[DFT (r2SCAN)] single-layer SnS sheet with the SnS-type lattice, at +2% strain along the armchair axis with the other axis held, uniform polarization reversal at fixed lattice (remark: not checked against measurements): activation barrier for polarization switching = 208.98 meV per 4-atom cell
[RPA@PBEsol on r2SCAN+rVV10 geometries] an SnS-type monolayer of SnSe, at +2% biaxial strain, uniform polarization reversal at fixed lattice (remark: not checked against measurements; not at this method's own saddle): activation barrier for polarization switching = 89.24 meV per 4-atom cell
[DFT (PBEsol)] monolayer of GeS isostructural with SnS, at -2% strain along the zigzag axis with the other axis held, uniform polarization reversal at fixed lattice (remark: not checked against measurements): activation barrier for polarization switching = 96.47 meV per 4-atom cell
[HSE06 on r2SCAN+rVV10 geometries] an SnS-type monolayer of SnTe, at +1% biaxial strain, uniform polarization reversal at fixed lattice (remark: not checked against measurements; not at this method's own saddle): activation barrier for polarization switching = 16.91 meV per 4-atom cell
[r2SCAN+rVV10] monolayer of GeSe isostructural with SnS, +1% isotropic in-plane strain, all dipoles reversed in unison, cell fixed along the path (remark: not checked against measurements): activation barrier for polarization switching = 414.46 meV per 4-atom cell